Computed values

Sr2RuNbO6 (P4/mmm), +1% uniaxial strain along [110]; MACE-MPA-0 (machine-learned potential); energy relative to the unstrained cell 0.710 meV/atom; uniaxial stress, positive in tension 1.700 GPa
NiPtO4, two-dimensional crystal, +4% biaxial strain in its plane; PBE; energy relative to the unstrained cell 40.28 meV/atom; mean in-plane stress, positive in tension 5.777 N/m
CsH2PO4 (P21/m), +1.5% biaxial strain in the (001) plane, other dimensions held; PBE; energy relative to the unstrained cell 0.706 meV/atom; mean in-plane stress, positive in tension 0.823 GPa
tetragonal Ba2SnTiO6 (P4/mmm), +0.5% biaxial strain in the (110) plane; PBE; energy relative to the unstrained cell 0.578 meV/atom; mean in-plane stress, positive in tension 1.537 GPa
rock-salt PbTe (Fm-3m), +1.5% uniaxial strain along [001], other dimensions held; PBE; energy relative to the unstrained cell 2.424 meV/atom; uniaxial stress, positive in tension 1.433 GPa
Janus SnSSe (P3m1), +2.4% biaxial strain in the (0001) plane, other dimensions held; SevenNet-0+D3(BJ) (machine-learned potential); energy relative to the unstrained cell 10.41 meV/atom; mean in-plane stress, positive in tension 2.815 GPa
LiBaF3 (Pm-3m), +1.5% shear strain between [110] and [001]; optB88-vdW; energy relative to the unstrained cell 0.534 meV/atom; shear stress 0.843 GPa
monoclinic Zn2GaAl3O8 (Cm), +0.75% biaxial strain in the (001) plane; MACE-MPA-0+D3(BJ) (machine-learned potential); energy relative to the unstrained cell 0.889 meV/atom; mean in-plane stress, positive in tension 1.860 GPa